DFT results

Y5ScAsS5 [P1] by PBEsol → polycrystalline longitudinal elastic wave velocity v<sub>l</sub> 5.851 km/s, transverse sound velocity v<sub>t</sub> of the polycrystalline aggregate 3.247 km/s, Debye temperature derived from elastic moduli 394.2 K
In<sub>3</sub>Ga<sub>3</sub>P<sub>2</sub>As<sub>4</sub> [Pm] by PET-OMat-S (machine-learned potential) → polycrystalline longitudinal elastic wave velocity v<sub>l</sub> 4.491 km/s, transverse sound velocity v<sub>t</sub> of the polycrystalline aggregate 2.549 km/s, Debye temperature derived from elastic moduli 286.4 K